{"compound": "o-ZrO2 (Pca2₁, polar)", "system": "(101) film, -1% epitaxial strain", "method": "PBEsol", "remark": "not checked against measurements", "⟨ε^S⟩, static relative permittivity": 25.5, "out-of-plane static relative permittivity of the film, strain-clamped": 25.2, "average ion-clamped dielectric constant ε∞": 5.53, "static dielectric constant along the long a axis at fixed strain": 22.3, "clamped static relative permittivity along b": 27.3, "clamped static relative permittivity along the polar axis c": 27.0}
{"compound": "Pca2₁ HfO2 with 6.25% Al on cation sites, compensated by vacancies on 1.56% of O sites", "system": "film orientation (111), -1% biaxial strain, Hf30Al2O63 simulation cell, one quasi-random structure", "method": "r2SCAN", "remark": "not checked against measurements", "⟨ε^S⟩, static relative permittivity": 23.6, "out-of-plane static relative permittivity of the film, strain-clamped": 24.7, "average ion-clamped dielectric constant ε∞": 4.61, "static dielectric constant along the long a axis at fixed strain": 18.9, "clamped static relative permittivity along b": 23.6, "clamped static relative permittivity along the polar axis c": 28.3}